DFT (r2SCAN) gives HfCoNiSi2 (Cccm, no. 66) ((001) biaxial strain, ε = +2.4%) a density of states within about 0.2 eV of the Fermi level of 0.568 states/eV per atom and a mean in-plane stress, positive in tension of 9.005 GPa.
DFT (r2SCAN) predicts that Ca6Cd2N (Fm-3m, no. 225) ((111) biaxial strain, ε = -1%) has a density of states within about 0.2 eV of the Fermi level of 0.720 states/eV per atom, an energy relative to the unstrained cell of 1.346 meV/atom and a mean in-plane stress, positive in tension of -0.771 GPa.
PBEsol+SOC predicts that EuFe5 (P6/mmm, no. 191) has a density of states within about 0.2 eV of the Fermi level of 2.233 states/eV per atom, a largest spin moment on one atom of 6.153 μB and a largest orbital moment on one atom, in size of 0.899 μB.
SCAN predicts that CoAl2 (I4/mmm, no. 139) (remark: doubtful: a missing or small moment may come from starting with too little spin, or none) has a density of states within about 0.2 eV of the Fermi level of 0.503 states/eV per atom and a mean Fermi velocity of 3.113 10⁵ m/s.
r²SCAN+D3(BJ) predicts that In2AsP (P4/mmm, no. 123) (sheared by +2.25% between the [001] and [110] axes) has a density of states within about 0.2 eV of the Fermi level of 0.544 states/eV per atom and a mean Fermi velocity of 6.393 10⁵ m/s.
rev-vdW-DF2 predicts that Zr3S4Te2 (P3m1, no. 156) has a density of states within about 0.2 eV of the Fermi level of 0.272 states/eV per atom.
r²SCAN+rVV10 gives MnFe7 (Fm-3m, no. 225) (remark: doubtful: the average over energy may be far from the value at the Fermi level itself, and can even change the other way) a density of states within about 0.2 eV of the Fermi level of 0.732 states/eV per atom.
DFT (r2SCAN) predicts that Zr3PtNiZnAl3 (P-6, no. 174) has a density of states within about 0.2 eV of the Fermi level of 0.410 states/eV per atom, a shear modulus (Hill average) of 74.63 GPa, a Young's modulus (Hill average) of 190.5 GPa, an elastic constant C11 of 226.6 GPa, an elastic constant C12 of 88.69 GPa and an elastic constant C13 of 112.9 GPa.
rVV10 predicts that HfPt2Se5Te (P3m1, no. 156) ((0001) biaxial strain, ε = -1.5%) has a density of states within about 0.2 eV of the Fermi level of 0.164 states/eV per atom, an energy relative to the unstrained cell of 4.828 meV/atom and a mean in-plane stress, positive in tension of -2.084 GPa.
WC gives Nb4Au3 (P6/mmm, no. 191) a density of states within about 0.2 eV of the Fermi level of 0.976 states/eV per atom.
optB86b-vdW predicts that D019 WCo3 has a density of states within about 0.2 eV of the Fermi level of 0.795 states/eV per atom, a spin polarisation near the Fermi level of -3.11 % and a largest spin moment on one atom of 0.290 μB.
SCAN+rVV10 gives Nb4Ni3Rh (Pmmm) a density of states within about 0.2 eV of the Fermi level of 0.842 states/eV per atom.
hybrid DFT (HSE06) predicts that Ta3W3Cr2 (Immm, no. 71) (in the unit cell of Ta3W3Mo2) has a density of states within about 0.2 eV of the Fermi level of 0.499 states/eV per atom.
DFT (r2SCAN) gives gamma′-TiCo3 (remark: doubtful) a density of states within about 0.2 eV of the Fermi level of 0.835 states/eV per atom, a mean Fermi velocity of 2.806 10⁵ m/s, a spin polarisation near the Fermi level of -92.13 %, a shear modulus (Hill average) of 60.49 GPa, a Young's modulus (Hill average) of 164.9 GPa and an elastic constant C11 of 220.2 GPa.
rVV10 predicts that Mn2CoS2O4 (Cm, no. 8) (uniaxial ε_[010] = +1.6%, ε_⊥ = 0) has a density of states within about 0.2 eV of the Fermi level of 0.406 states/eV per atom, a spin polarisation near the Fermi level of 89.95 %, a largest spin moment on one atom of 2.632 μB, an energy relative to the unstrained cell of 1.474 meV/atom and a uniaxial stress, positive in tension of 2.428 GPa.
r²SCAN+SOC gives Ba2Zn2Sn (C2/c, no. 15) a density of states within about 0.2 eV of the Fermi level of 0.598 states/eV per atom.
PBEsol+SOC gives Mn2CoGe (P4/mmm) a density of states within about 0.2 eV of the Fermi level of 0.836 states/eV per atom, a largest spin moment on one atom of 2.203 μB and a largest orbital moment on one atom, in size of 0.051 μB.
hybrid DFT (HSE06) predicts that Cd2PbSiAs4 (I-42m, no. 121) has a density of states within about 0.2 eV of the Fermi level of 0.075 states/eV per atom.
DFT (r2SCAN) predicts that La4Al2O (I4/mmm, no. 139) has a density of states within about 0.2 eV of the Fermi level of 0.687 states/eV per atom.
r²SCAN+D3(BJ) predicts that HfTi2Te6 (P-31m) (+2.4% biaxial strain in the (0001) plane) (remark: doubtful: the average over energy may be far from the value at the Fermi level itself, and can even change the other way) has a density of states within about 0.2 eV of the Fermi level of 0.419 states/eV per atom.
v2-sregTM predicts that MnAu2Ag6 (P-1, no. 2) (uniaxial [100] strain of -1%) has a density of states within about 0.2 eV of the Fermi level of 0.340 states/eV per atom, a spin polarisation near the Fermi level of -17.77 % and a largest spin moment on one atom of 4.028 μB.
DFT (LDA) gives CoNi2Hg (P4/mmm) a density of states within about 0.2 eV of the Fermi level of 1.082 states/eV per atom, a mean Fermi velocity of 2.507 10⁵ m/s, a spin polarisation near the Fermi level of -65.21 % and a largest spin moment on one atom of 1.726 μB.
DFT (LDA) predicts that Mg4AuCu2Al (C2/m) has a density of states within about 0.2 eV of the Fermi level of 0.287 states/eV per atom.
DFT (r2SCAN) gives Ru3Pt2Ag (Cm, no. 8) a density of states within about 0.2 eV of the Fermi level of 1.084 states/eV per atom.